Simulation summary

Formula; Symmetry; System; Functional; Remark; Result
adlayer of MoCp on Si-terminated hexagonal MoSi2(10-11); -; cell cross-section 1.78 nm^2; RPBE//rev-vdW-DF2; "not checked against measurements; the surface itself rearranges; at best metastable in rev-vdW-DF2; may be far too high, as forms that rebuild the surface were set aside"; mean formation energy per adsorbate (5.6 per nm², against Mo(s), CH4(g) and H2(g)) 7.66 eV
a-InGaZnO4; -; "Zn atom (neighbours O at 1.94, 2.02, 2.08 and 2.24 Å; H at 1.78 Å; nearest metal Zn at 2.93 Å; 1.78 Å from the defect) at interstitial H (charge -1; as H on metal; nearest metals Zn at 1.8 Å, Ga at 1.8 Å, In at 2.1 Å, In at 2.7 Å and Zn at 3.1 Å)"; r²SCAN; "such values missed their lab check; a learned potential made the glass; usually not the lowest form at this charge; the sign means little, as η is near 1"; "quadrupole coupling C_Q of ⁶⁷Zn 27.0 MHz; field-gradient asymmetry η 0.88"
homolytic cleavage of the Ti–Br bond in gaseous TiBr; -; -; r²SCAN-D4//ωB97X-D3(BJ); "not checked against measurements; includes a large, rough spin-orbit shift; a ground state's spin is unsure"; bond dissociation energy at 0 K 4.53 eV
reaction of adsorbed N,N'-diisopropylacetamidinate with adsorbed H2O2 to give adsorbed N,N'-diisopropylacetamidine and adsorbed OOH on Cu(111); -; HiPr-amd: N,N'-diisopropylacetamidine, iPr-amd: N,N'-diisopropylacetamidinate; harmonic transition-state theory on r²SCAN+rVV10//rev-vdW-DF2; the same calculation in rev-vdW-DF2 missed its lab check on barriers; "log10 of the forward rate constant in s⁻¹ (200 °C, per site at unit coverages) 11.4; log10 of the forward rate constant in s⁻¹ (300 °C, per site at unit coverages) 11.3; log10 of the forward rate constant in s⁻¹ (400 °C, per site at unit coverages) 11.2; log10 of the backward rate constant in s⁻¹ (300 °C, per site at unit coverages) 9.6"
Al0.75Sc0.25N (wurtzite, compensated vacancies, cation sites 4.17% vacant, N sites 4.17% vacant); -; unstressed, disorder represented by a single Al34Sc12N46 quasirandom cell; r²SCAN+rVV10; -; "mean Bader charge of Al 2.49 e; mean Bader charge of Sc 1.88 e; mean Bader charge of N -2.33 e"
bcc molybdenum; -; diffusion of interstitial carbon, path: the lowest for long-range travel; r²SCAN; the same calculation in PBEsol missed its lab check; "migration volume (positive if pressure raises the barrier) 1.0 Å³; slope of the migration barrier with tensile biaxial strain in the (110) plane (minimum over orientations) -64 meV/%; slope of the migration barrier with tensile biaxial strain in the (110) plane (maximum over orientations) 69 meV/%; slope of the migration barrier with tensile strain under uniaxial stress along [100] (minimum over orientations) -67 meV/%; slope of the migration barrier with tensile strain under uniaxial stress along [100] (maximum over orientations) 108 meV/%"
fluorinated wurtzite ZnO(0001), with 5.6 bridging F per nm²; -; etch step *ZnF2 + *O + HF(g) + H2O(g) → *ZnF2-F + *O-H + H2O(g) (HF splitting its H-F bond over ZnF2 and O, with H2O as the proton's relay), 1.08 nm^2 surface supercell; ωB97M-V//r²SCAN+rVV10; "not checked against measurements; a higher saddle may lie on the way; other bonds change too; the barrier may be largely the molecule's release from another site; the polar slab has an unscreened field; the product isn't quite the equation's"; reverse barrier (from the adsorbed products) 1.21 eV
gaseous NbH4; -; name: niobium tetrahydride; ωB97M-V//ωB97X-D3(BJ); -; "Nb 4d share of the extra electron's orbital in the relaxed anion 99 %; root-mean-square radius of the extra electron's orbital in the relaxed anion 1.3 Å"
zinc-blende boron phosphide; -; point defect O_{P}, q = -1, O relaxed off-site, no electron–phonon scattering, defect density 1e20 cm⁻³; HSE06 (partly with r²SCAN force constants) + T-matrix and Boltzmann transport; "the same calculation in r2SCAN missed its lab check on dopants that give free carriers; from a small supercell, whose images affect the defect strongly"; "lattice thermal conductivity at 300 K (with only the defect's mass change) 432 W/(m K); lattice thermal conductivity at 300 K (with only the defect's force-constant change) 149 W/(m K)"
gas-phase reaction B(NMe2)(OH)2 → B(OH)2 + NMe2; -; -; PBE0-D3(BJ); -; "B-N distance to the leaving ligand in the reactant 1.414 Å; total Wiberg-Mayer bond order to the leaving ligand 1.14; relaxed force constant of the bond that breaks 601 N/m; Bader charge on the leaving ligand in the reactant -0.73 e; electronic dissociation energy to unrelaxed fragments 498 kJ/mol"
CH2* -> CH* + H* on δ-Ni2Si(100) with Ni termination, in the b < a < c setting; -; -; r²SCAN+rVV10//rev-vdW-DF2; not checked against measurements; reaction energy (each species adsorbed separately) 0.25 eV
rupture of the Si–N linkage of SiH(OH)2–NHSiH3 (a molecular model of silicon nitride) on reaction with the F⁻ ion in water; -; with 3 extra explicit water molecules and 1 M etchant, via an associative route other than the lowest route identified; ωB97M-V/SMD//B3LYP-D4; "this method missed its lab check; ωB97M-V's Si-N barriers are far below those from measured etch rates"; Gibbs energy barrier at 25 °C (largest rise from the reactants or any minimum reached first) 69.4 kJ/mol
the gas-phase dissociative ionization e⁻ + PtCl3 → PtCl2⁺ + Cl + 2 e⁻; -; -; PBE0-D3(BJ)//ωB97X-D3(BJ); not checked against measurements; thermochemical threshold energy at 0 K 12.31 eV
Sc at the fcc Ir Σ5 (210)[001] symmetric tilt GB; -; Ir-site substitution at the loosest site, GB area per solute 0.83 nm²; r²SCAN; this method missed its lab check; segregation energy from a substitutional site in bulk Ir (negative if bound) -0.77 eV
Si40C44H60 model of a-SiC:H at 42 at% H; -; reaction Si-Si + NH3 → Si-NH2 + H-Si of one molecule with one Si-Si bond, at one 2.39 Å bond picked for a low product, with the attacked Si bonded to 1 H, 2 C and 1 Si, and the leaving Si to 2 C and 2 Si at angles of 95°, 115° and 130° to the bond; transition-state theory on r²SCAN+rVV10; "not checked against measurements; the glass is a bond-switching model; other bonds change too; no tunnelling or back reaction"; "log10 of the prefactor in s⁻¹ (including the zero-point term, 25 °C) 15.2; log10 of the rate constant in s⁻¹ (once the molecule is beside the bond, 400 °C) -11.3; log10 of the rate per bond in s⁻¹ (in equilibrium with the gas at 1 bar, 400 °C) -19.1; log10 of the prefactor in s⁻¹ (including the zero-point term, 400 °C) 13.7; log10 of the rate constant in s⁻¹ (once the molecule is beside the bond, 900 °C) -1.1; log10 of the rate per bond in s⁻¹ (in equilibrium with the gas at 1 bar, 900 °C) -8.7"
α-quartz silicon dioxide; P3_221; point defect Au_{Si}, charge -3, atom: O with 1 Si at 1.54 Å, 2.6 Å from the defect; PBEsol ΔSCF on r²SCAN geometries; such values missed their lab check; core-level O 1s binding-energy shift (relative to the perfect crystal) -6.18 eV
gas-phase reaction BCl → B + Cl; -; -; PBE0-D3(BJ); not checked against measurements; "bond dissociation enthalpy at 298 K 510.9 kJ/mol; reaction entropy at 298 K and 1 bar 105 J/(mol K)"
B-Ta2O5; C2/c; interstitial C; DD-RSH-CAM; "a lower state may be missing; a charge may not be stable; this method missed its lab check"; "transition level above valence band (0/-1) 4.59 eV; transition level below conduction band (0/-1) 1.07 eV; transition level above valence band (-1/-2) 4.82 eV; transition level below conduction band (-1/-2) 0.84 eV"
β-Si3N4 (0001) with surface densities of 6.0 nm⁻² for NH2 and 6.0 nm⁻² for NH; -; "Ti atom (in C6H18N3Ti; bonded to 3 N, and to N of the surface) of the adsorbed product of the step N-H* + Ti(NMe2)4 → N-Ti(NMe2)3* + HNMe2, coverage 0.67 × 10¹⁴ cm⁻²"; r²SCAN on r²SCAN+rVV10 geometries; "the product may have lower forms; less sure, as electrons probably drifted into a level that the hole pulls down"; "Bader charge of Ti (with the core hole, counting its charge) 1.77 e; adsorbate's gain of Bader electrons with the core hole (which overstates the charge transfer) 0.38"
As-substituted 4H-SiC (P63mc, dopant concentration 3.8×10²⁰ cm⁻³, 0.781% of Si positions); -; neutral dopants periodically arranged on quasi-cubic sites (4 C neighbors, symmetry 3m), undoped lattice constants from r2SCAN, SOC omitted; LAK on r²SCAN geometries; "not checked against measurements; another form is close in energy, and other methods may prefer it"; "Fermi level above the conduction band edge (undoped host with as many electrons in rigid bands) 0.207 eV; density of states at the Fermi level (undoped host with as many electrons in rigid bands) 4e+21 per eV per cm³"
atomic Zn adsorbed on W(110); -; -; RPBE//rev-vdW-DF2; the same calculation in rev-vdW-DF2 missed its lab check on binding energies; "harmonic free energy of adsorption at 10 Pa (200 °C) -0.19 eV; harmonic free energy of adsorption at 10 Pa (300 °C) 0.01 eV; harmonic free energy of adsorption at 10 Pa (400 °C) 0.20 eV"
4H-silicon carbide; P6_3mc; As_{Si}-V_{C} pair, hk configuration, Si(h) and C(k) sites, total magnetic moment 1 μ_B for q = 0 and 0 μ_B for q = -1; HISS; this method missed its lab check; "transition level above valence band (0/-1) 2.82 eV; transition level below conduction band (0/-1) 0.86 eV"
amorphous mixed oxide of indium, gallium and zinc in the atomic proportions 2:1:1; -; "In atom (with a share of the trapped electrons; neighbours O at 2.09, 2.12, 2.19 and 2.53 Å; nearest metal In at 2.93 Å; 4.32 Å from the defect) at interstitial H (charge -1; as a hydroxyl; nearest metals Ga at 2.5 Å, Ga at 2.6 Å, In at 2.7 Å, In at 2.7 Å and In at 2.8 Å)"; HSE06 ΔSCF on r²SCAN geometries; "not checked against measurements; a learned potential made the glass; metals trap two of the electrons, and in HSE06 such forms are almost never as stable as charge +1; includes a lasting rearrangement of the glass; without the cell's charged background, about 0.2 eV higher per unit of positive charge"; core-level In 3d binding-energy shift (relative to its element's mean in the defect-free film) 0.18 eV
Al adatom on Al-terminated D513 Ni2Al3(10-10); -; most stable bulk-truncated termination; r²SCAN + transition-state theory with r²SCAN vibrations; this method missed its lab check on pure metals' adatoms; "log10 of the defect's own diffusion coefficient in cm²/s at 300 °C (across [010]) -7.8; log10 of the surface mass-transport diffusivity δD in cm³/s at 100 °C (across [010], stoichiometric crystal) -21.2; log10 of the surface mass-transport diffusivity δD in cm³/s at 300 °C (across [010], stoichiometric crystal) -16.9; log10 of the surface mass-transport diffusivity δD in cm³/s at 400 °C (across [010], stoichiometric crystal) -15.8"
homogeneous gas reaction in which ZnCl2 and SiH2Cl2 swap ligands to yield ZnHCl and SiHCl3; -; -; ωB97M-V//ωB97X-D3(BJ); -; "Eckart tunneling factor at the highest transition state (100 °C) 1; Eckart tunneling factor at the highest transition state (200 °C) 1; Eckart tunneling factor at the highest transition state (300 °C) 1; Eckart tunneling factor at the highest transition state (400 °C) 1"
t-phase Hf0.5Zr0.5O2 (space group P42/nmc) with 18.8 cation% Si; -; unstressed, disorder represented by a single Hf13Zr13Si6O64 quasirandom cell; r²SCAN+rVV10; "the tetragonal cell is distorted, and is tetragonal only on average; the cell is held, and may deform if free"; "mean Born effective charge of Si 3.96 e; mean Born effective charge of Hf 5.16 e; mean Born effective charge of Zr 5.25 e; mean Born effective charge of O -2.49 e"
monoclinic hafnium dioxide; -; W_{Hf}-H_{i} pair, lowest-energy configuration for each charge state; HSE; not checked against measurements; "relaxation volume (charge +1, Fermi level at the valence band top) -1.5 Å³; relaxation volume (charge +1, Fermi level at the conduction band bottom) -1.4 Å³"
mono-F-terminated Si(100)-(2×1) (one F bonded to each dimer atom); -; "etch step (*Ge)2SiF2 + F(g) → (*Ge)SiF3 + *Ge• (F• breaking the Si-Ge back bond, from the Si side; once the site has reacted with 1 F2; Ge in place of three of the site's Si neighbours), 1.18 nm^2 surface supercell"; r²SCAN+rVV10; "this method missed its lab check on barriers; a barrierless path may exist; its electronic state is in doubt; semilocal DFT tends to lower or remove radicals' barriers; the path was followed in a higher electronic state; the saddle covers only a later part of the step; the saddle covers only part of the step"; reverse barrier 0.65 eV
tungsten disilicide; -; step edge parallel to [1-11] between (110) terraces, C11b structure, unreconstructed, one layer high, from the vicinal (3 2 -1) surface with terraces 9.8 Å wide, lowest-energy edge termination in PBEsol at midway chemical potentials, whose least coordinated atom is Si with 5 neighbours, stoichiometric; RPBE on rescaled PBEsol geometries; such dipoles came out smaller than the few measured ones; step dipole moment per period (positive if it lowers the work function) -0.209 D
aqueous [Hf(H3SiO4)(OH)(H2O)5]²⁺; -; "pentagonal bipyramidal, singlet, ligand bound by 1 O, protonated at O ×3; ligand, in any protonation state: silicate"; ωB97M-V/SMD//B3LYP-D4 with 12 explicit outer waters; -; total intrinsic atomic orbital charge on the outer waters 0.77 e
gas-phase reaction V(NH2)4 → V(NH2)3 + NH2; -; -; a collision-limit estimate on r²SCAN-D4//PBE0-D3(BJ); not checked against measurements; "log10 of an upper bound on the high-pressure rate constant in s⁻¹ (200 °C) -17.2; log10 of an upper bound on the high-pressure rate constant in s⁻¹ (300 °C) -10.8; log10 of an upper bound on the high-pressure rate constant in s⁻¹ (400 °C) -6.4"
clean Ru(0001); -; "tricarbonyl(2,3-dimethylbutadiene)ruthenium adsorbed on a full inhibitor layer of ethanol (bound by EtOH → C2H5O* + ½ H2; 5.7 per nm²), less one molecule per cell,, simulation cell cross-section 1.57 nm²"; rev-vdW-DF2//r²SCAN+rVV10; "not checked against measurements; it binds more strongly between the inhibitors"; molecular adsorption energy (negative if bound) -0.33 eV